Simulation summary

r²SCAN run on a Ge dangling bond (backed by two Si and one Ge) near the interface of SiO2 on relaxed Si0.75Ge0.25(001), 0.9 Å into the Si0.75Ge0.25 from interface 1, total charge 0, reaction: Ge• + NH3 → Ge-NH2 + H (remark: one path at one site in one model; the bonds that change differ from those named; the released atom ends up bonded, not free; not checked against measurements) finished: TS energy referenced to the separated reactants, neutral dangling bond and gas-phase NH3 = 0.98 eV, energy of the reaction-path end point relative to the neutral dangling bond and NH3 at infinite separation = 0.93 eV
r²SCAN run on alpha-Al2O3 (R-3c), Si–La complex (SiAl–LaAl), minimum-energy configuration at every charge state (remark: the pair may not be bound; one charge would lose its carrier to a band; not checked against measurements) finished: (+2/+1) double donor level above the valence band = -0.04 eV, pressure coefficient of the (+2/+1) transition level relative to the valence band maximum = -3 meV/GPa, d(EC − ET)/dp, +2/+1 level = 53 meV/GPa
PBEsol run on Ru (P63/mmc), tungsten as a solute on the (0001) face, W incorporated substitutionally in the Ru edge row of the close-packed B ledge (triangular riser), line density 1/(8.1 Å), unreconstructed (01-19) vicinal face, terraces of mean width 10.5 Å bounded alternately by A and B ledges (remark: converged only to about 0.04 eV) finished: work function change relative to the clean surface = -0.02 eV
rev-vdW-DF2 run on CH3(ad) on an Ir(211) slab preloaded with 1.6 acac ligands per nm², 1.82 nm² cell, acac: acetylacetonate (remark: this method missed its lab check on clean surfaces; the layer has a lower arrangement that the search missed; the search may have missed a lower arrangement of the layer; the clean surface's cell may differ in width) finished: ΔE_ads relative to the clean surface (positive = weaker adsorption) = 0.14 eV
ωB97M-V/SMD//B3LYP-D4 run on first transition state in the aqueous cleavage of the Si-O bond of Si(OH)3-OC(O)CH3 (a cluster model of deposited SiO2) by F⁻, 3 further explicit waters, etchant at 1 mol/L, associative path; at this point: Si-F forms finished: Si-O Wiberg bond order (bond to the leaving group) = 0.56, IAO partial charge of the central Si = 1.90 e, IAO charge on the leaving O = -0.68 e, bond order (Wiberg) of the nascent Si–F bond = 0.17
HSE06 ΔSCF on r2SCAN+rVV10 geometries run on Si(100)-(2×1) with one NH2 and one H coadsorbed on each dimer in a non-alternating arrangement along the row, surface N atom (bonded to 2 H and Si, and to Si of the adsorbate; 0.1 Å above the adsorbate-free surface's top heavy atom) beside intact adsorbed SiF4, 0.85 nm⁻² coverage (remark: its lab check passed, but had no case like this) finished: N 1s binding energy (referenced to the vacuum level of the adsorbate-free surface, calibrated to one measured line) = 403.92 eV
transition-state theory on r2SCAN+rVV10 run on clean Ni(111), reaction MoCl5 → MoCl4* + Cl* (dissociative adsorption), surface cell area 0.83 nm² (remark: this method missed its lab check on barriers) finished: log₁₀ of the first-order rate constant for reaction from the adsorbed state, in s⁻¹, at 100 °C = 11.4, log₁₀ of the first-order rate constant for reaction from the adsorbed state, in s⁻¹, at 200 °C = 11.7, log₁₀ of the first-order rate constant for reaction from the adsorbed state, in s⁻¹, at 300 °C = 11.8, log₁₀ of the first-order rate constant for reaction from the adsorbed state, in s⁻¹, at 400 °C = 11.9
HISS run on hexagonal La2O3, Co dopant on a La site (CoLa), total magnetic moment 3 μB for q = -1 and 2 μB for q = -2, metastable configuration at q = -1 (remark: it has rearranged away from the named sites; the carrier changes its orbital on the way; the host also self-traps holes; such barriers missed their lab check, and real ones can be far lower) finished: classical h⁺ capture barrier (CCD curve crossing, q_initial = -2) = 2.49 eV, Marcus-theory energy barrier to hole capture, initial charge -2 = 1.65 eV
r2SCAN+rVV10 run on free-standing (101) slab of tetragonal (P42/nmc) ZrO2 with 5 cation layers, +3% biaxially strained bare slab, indexed to a 3.6 × 3.6 × 5.2 Å cell (remark: this method missed its lab check; it may have no barrier to the lower form; only metastable) finished: Δd_1,2/d_bulk (cation layers counted from the surface, average of both surfaces) = -1.0 %
rev-vdW-DF2 run on transition state of boron in-diffusion at the Al–Ru-terminated RuAl(110) surface, B coverage 1.3 atoms/nm², between the most stable subsurface sites at depths of up to 2.15 Å and 2.15–4.3 Å finished: lower transverse-mode frequency of boron in the rigid-lattice approximation = 467 1/cm, higher frequency of the two B modes orthogonal to the reaction coordinate in a rigid host = 891 1/cm
r2SCAN+rVV10 run on Ge(110), with one H on each top Ge atom, etch step (*Ge)(*GeH)GeCl2 + Cl(g) → (*GeH)GeCl3 + *Ge• (Cl• breaking the Ge-Ge back bond; once the site has reacted with 1 HCl), 1.36 nm² cell finished: bond distance of the new Ge–Cl bond in the final state = 2.16 Å
HSE06 run on bromellite (BeO), Ni interstitial defect (Ni_{i}), at the global minimum of its migration energy profile (remark: a rival form or path lies close; not checked against measurements) finished: lowest principal value of the force dipole tensor at defect charge q = 0 (positive when it dilates the crystal) = 18.4 eV, middle principal value of the elastic dipole tensor Pij at q = 0 (positive = expands the crystal) = 26.2 eV, elastic dipole tensor, max. principal value (q = 0, > 0 for expansion) = 27.7 eV